First-principles data

scalar-relativistic CCSD(T) gives a pair of neutral Ti and Pt atoms in vacuum (lowest electronic state found, relative to the separate atoms) (remark: not checked against measurements; lacks spin-orbit coupling, which matters here) a potential energy of interaction with the atoms 1 Å apart of 141.7 eV, a potential energy of interaction with the atoms 1.1 Å apart of 85.77 eV, a potential energy of interaction with the atoms 1.2 Å apart of 51.50 eV, a potential energy of interaction with the atoms 1.3 Å apart of 30.11 eV, a potential energy of interaction with the atoms 1.4 Å apart of 16.34 eV and a potential energy of interaction with the atoms 1.5 Å apart of 7.786 eV.
scalar-relativistic CCSD(T) gives an isolated pair of neutral C and Rb atoms (lowest electronic state found, relative to the separate atoms) (remark: not checked against measurements) a potential energy of interaction with the atoms 0.125 Å apart of 10427.9 eV, a potential energy of interaction with the atoms 0.15 Å apart of 7516.5 eV, a potential energy of interaction with the atoms 0.2 Å apart of 4342.2 eV, a potential energy of interaction with the atoms 0.25 Å apart of 2803.2 eV, a potential energy of interaction with the atoms 0.3 Å apart of 1916.4 eV and a potential energy of interaction with the atoms 0.35 Å apart of 1323.8 eV.
scalar-relativistic PBE0 predicts that a pair of neutral Zn and Ge atoms in vacuum (lowest electronic state found, relative to the separate atoms) (remark: not checked against measurements) has a potential energy of interaction with the atoms 0.6 Å apart of 835.4 eV, a potential energy of interaction with the atoms 0.7 Å apart of 483.7 eV, a potential energy of interaction with the atoms 0.8 Å apart of 290.9 eV, a potential energy of interaction with the atoms 0.9 Å apart of 171.5 eV, a potential energy of interaction with the atoms 1 Å apart of 102.2 eV and a potential energy of interaction with the atoms 1.1 Å apart of 62.86 eV.
scalar-relativistic CCSD(T) gives the isolated neutral La–La diatomic system (lowest electronic state found, relative to the separate atoms) (remark: not checked against measurements) a potential energy of interaction with the atoms 1.5 Å apart of 57.47 eV, a potential energy of interaction with the atoms 1.6 Å apart of 38.92 eV, a potential energy of interaction with the atoms 1.8 Å apart of 17.16 eV, a potential energy of interaction with the atoms 2 Å apart of 6.427 eV, a potential energy of interaction with the atoms 2.2 Å apart of 1.028 eV and a potential energy of interaction with the atoms 2.4 Å apart of -1.281 eV.
scalar-relativistic r²SCAN gives a pair of neutral Mg and Si atoms in vacuum (lowest electronic state found, relative to the separate atoms) (remark: not checked against measurements) a potential energy of interaction with the atoms 1.4 Å apart of 12.52 eV, a potential energy of interaction with the atoms 1.5 Å apart of 9.096 eV, a potential energy of interaction with the atoms 1.6 Å apart of 6.195 eV, a potential energy of interaction with the atoms 1.8 Å apart of 2.238 eV, a potential energy of interaction with the atoms 2 Å apart of 0.106 eV and a potential energy of interaction with the atoms 2.2 Å apart of -0.903 eV.
scalar-relativistic Hartree-Fock gives a pair of neutral F and La atoms in vacuum (lowest electronic state found, relative to the separate atoms) (remark: not checked against measurements) a potential energy of interaction with the atoms 1.2 Å apart of 23.78 eV, a potential energy of interaction with the atoms 1.3 Å apart of 13.10 eV, a potential energy of interaction with the atoms 1.4 Å apart of 6.367 eV, a potential energy of interaction with the atoms 1.5 Å apart of 2.007 eV and a potential energy of interaction with the atoms 1.6 Å apart of -0.849 eV.
scalar-relativistic CCSD(T) gives a pair of neutral N and Bi atoms in vacuum (lowest electronic state found, relative to the separate atoms) (remark: not checked against measurements) a potential energy of interaction with the atoms 0.7 Å apart of 318.2 eV.
scalar-relativistic r²SCAN gives a pair of neutral Na and Ge atoms in vacuum (lowest electronic state found, relative to the separate atoms) (remark: not checked against measurements) a potential energy of interaction with the atoms 0.45 Å apart of 958.8 eV, a potential energy of interaction with the atoms 0.5 Å apart of 706.9 eV, a potential energy of interaction with the atoms 0.6 Å apart of 413.9 eV, a potential energy of interaction with the atoms 0.7 Å apart of 251.8 eV, a potential energy of interaction with the atoms 0.8 Å apart of 150.4 eV and a potential energy of interaction with the atoms 0.9 Å apart of 90.72 eV.
scalar-relativistic r²SCAN predicts that a pair of neutral N and Ta atoms in vacuum (lowest electronic state found, relative to the separate atoms) (remark: not checked against measurements) has a potential energy of interaction with the atoms 0.2 Å apart of 8083.3 eV, a potential energy of interaction with the atoms 0.25 Å apart of 4925.0 eV, a potential energy of interaction with the atoms 0.3 Å apart of 3202.8 eV, a potential energy of interaction with the atoms 0.35 Å apart of 2150.3 eV, a potential energy of interaction with the atoms 0.4 Å apart of 1480.8 eV and a potential energy of interaction with the atoms 0.45 Å apart of 1048.5 eV.
scalar-relativistic r²SCAN predicts that an isolated pair of neutral Al and Ca atoms (lowest electronic state found, relative to the separate atoms) (remark: not checked against measurements) has a potential energy of interaction with the atoms 1.6 Å apart of 8.445 eV, a potential energy of interaction with the atoms 1.8 Å apart of 4.420 eV, a potential energy of interaction with the atoms 2 Å apart of 1.963 eV, a potential energy of interaction with the atoms 2.2 Å apart of 0.493 eV, a potential energy of interaction with the atoms 2.4 Å apart of -0.318 eV and a potential energy of interaction with the atoms 2.6 Å apart of -0.674 eV.
scalar-relativistic LDA predicts that an isolated pair of neutral Sc and I atoms (lowest electronic state found, relative to the separate atoms) (remark: not checked against measurements) has a potential energy of interaction with the atoms 1.2 Å apart of 81.34 eV, a potential energy of interaction with the atoms 1.3 Å apart of 55.01 eV, a potential energy of interaction with the atoms 1.4 Å apart of 37.60 eV, a potential energy of interaction with the atoms 1.5 Å apart of 25.10 eV, a potential energy of interaction with the atoms 1.6 Å apart of 15.75 eV and a potential energy of interaction with the atoms 1.8 Å apart of 4.647 eV.
scalar-relativistic Hartree-Fock predicts that a pair of neutral Mn and Ge atoms in vacuum (lowest electronic state found, relative to the separate atoms) (remark: not checked against measurements) has a potential energy of interaction with the atoms 0.25 Å apart of 8488.6 eV, a potential energy of interaction with the atoms 0.3 Å apart of 5517.7 eV, a potential energy of interaction with the atoms 0.35 Å apart of 3799.9 eV, a potential energy of interaction with the atoms 0.4 Å apart of 2605.9 eV, a potential energy of interaction with the atoms 0.45 Å apart of 1796.6 eV and a potential energy of interaction with the atoms 0.5 Å apart of 1274.2 eV.
scalar-relativistic Hartree-Fock gives an isolated pair of neutral Al and Pd atoms (lowest electronic state found, relative to the separate atoms) (remark: not checked against measurements) a potential energy of interaction with the atoms 1.1 Å apart of 61.42 eV, a potential energy of interaction with the atoms 1.2 Å apart of 37.78 eV, a potential energy of interaction with the atoms 1.3 Å apart of 23.16 eV, a potential energy of interaction with the atoms 1.4 Å apart of 14.04 eV, a potential energy of interaction with the atoms 1.5 Å apart of 8.286 eV and a potential energy of interaction with the atoms 1.6 Å apart of 4.633 eV.
scalar-relativistic LDA predicts that a pair of neutral Ge and Zr atoms in vacuum (lowest electronic state found, relative to the separate atoms) (remark: not checked against measurements) has a potential energy of interaction with the atoms 0.7 Å apart of 604.8 eV, a potential energy of interaction with the atoms 0.8 Å apart of 360.9 eV, a potential energy of interaction with the atoms 0.9 Å apart of 226.5 eV, a potential energy of interaction with the atoms 1 Å apart of 145.7 eV, a potential energy of interaction with the atoms 1.1 Å apart of 94.32 eV and a potential energy of interaction with the atoms 1.2 Å apart of 60.90 eV.
scalar-relativistic CCSD(T) predicts that a pair of neutral C and S atoms in vacuum (lowest electronic state found, relative to the separate atoms) (remark: not checked against measurements) has a potential energy of interaction with the atoms 0.8 Å apart of 64.47 eV, a potential energy of interaction with the atoms 0.9 Å apart of 35.08 eV, a potential energy of interaction with the atoms 1 Å apart of 16.43 eV, a potential energy of interaction with the atoms 1.1 Å apart of 5.172 eV, a potential energy of interaction with the atoms 1.2 Å apart of -1.350 eV and a potential energy of interaction with the atoms 1.3 Å apart of -4.903 eV.
scalar-relativistic Hartree-Fock gives a pair of neutral Cr and Hf atoms in vacuum (lowest electronic state found, relative to the separate atoms) (remark: not checked against measurements) a potential energy of interaction with the atoms 0.7 Å apart of 646.9 eV, a potential energy of interaction with the atoms 0.8 Å apart of 367.0 eV and a potential energy of interaction with the atoms 0.9 Å apart of 213.9 eV.